| compound | case | functional | result |
|---|---|---|---|
| the transition state for diffusion of H into the Si-terminated CoSi2(111) surface | 2.0 H atoms/nm², between its most stable site up to 2.58 Å deep and that 2.58 to 5.16 Å deep | rev-vdW-DF2 | Δz of H from the topmost clean-surface atoms (positive outward) -3.81 Å; shortest H–Si distance 1.65 Å; shortest H–Co distance 1.77 Å; atoms-in-molecules (AIM) charge of hydrogen -0.55 e |
| TS geometry for migration of atomic hydrogen into Pt(111) | H at 2.1 at./nm², between its strongest binding sites on the surface and within 2.15 Å below it | rev-vdW-DF2 | Δz of H from the topmost clean-surface atoms (positive outward) -1.01 Å; shortest H–Pt distance 1.69 Å; atoms-in-molecules (AIM) charge of hydrogen 0.07 e |